MoMg₃N₃ (space group Cmcm); r2SCAN shifted to the HSE06 gap; refractive index at 589 nm (along a): 3.04; refractive index at 589 nm (along b): 2.75; refractive index at 589 nm (along c): 1.89
C10H18CdN4O8 (space group C2/m); r2SCAN+rVV10 shifted to the HSE06 gap; refractive index at 589 nm (along b): 1.52; refractive index at 589 nm (at 25° from a): 1.77; refractive index at 589 nm (at 47° from c): 1.80
CdTiP₂O₈ (space group C2/m); r2SCAN shifted to the HSE06 gap; refractive index at 589 nm (along b): 1.86; refractive index at 589 nm (at 24° from c): 1.88; refractive index at 589 nm (at 22° from a): 1.95
α-HfNBr; r2SCAN+rVV10 shifted to the HSE06 gap; refractive index at 589 nm (along a): 2.46; refractive index at 589 nm (along b): 2.34; refractive index at 589 nm (along c): 2.16
C3H2N6O2 (space group P212121); r2SCAN+rVV10 shifted to the HSE06 gap; refractive index at 589 nm (along a): 1.84; refractive index at 589 nm (along b): 1.58; refractive index at 589 nm (along c): 1.83
C₆H₄Cu₂N₄S₂ (space group P2₁/c); r2SCAN+rVV10 shifted to the HSE06 gap; refractive index at 589 nm (along c): 2.12; refractive index at 589 nm (along b): 2.27; refractive index at 589 nm (perpendicular to the bc plane): 2.51
BiSb₃Te₆ (space group R3̄m); r2SCAN+rVV10 shifted to the HSE06 gap; refractive index at 589 nm (across c): 5.36; refractive index at 589 nm (along c): 7.38
Ba₃GeO₅ (space group P4/ncc); r2SCAN shifted to the HSE06 gap; refractive index at 589 nm (across c): 1.90; refractive index at 589 nm (along c): 1.91; vs lab value: Ba3GeO5 (tetragonal): refractive index 1.9 (at 589 nm, least principal value), refractive index 1.91 (at 589 nm, greatest principal value)
CaMg2Al2N4 (space group Cm); r2SCAN shifted to the HSE06 gap; refractive index at 589 nm (along b): 2.16; refractive index at 589 nm (at 5° from c): 2.19; refractive index at 589 nm (nearly perpendicular to the bc plane): 2.23
C₆H₆KNaO₇ (space group P1̄); r2SCAN+rVV10 shifted to the HSE06 gap; refractive index at 589 nm (at 19° from a): 1.53; refractive index at 589 nm (nearly perpendicular to the ac plane): 1.59; refractive index at 589 nm (at 32° from c): 1.61
PuScLi₂O₆ (space group R3); r2SCAN shifted to the HSE06 gap; refractive index at 589 nm (across c): 2.42; refractive index at 589 nm (along c): 2.45
WBa₃O₅Br₂ (space group Cmcm); r2SCAN shifted to the HSE06 gap; refractive index at 589 nm (along a): 1.91; refractive index at 589 nm (along b): 1.88; refractive index at 589 nm (along c): 1.92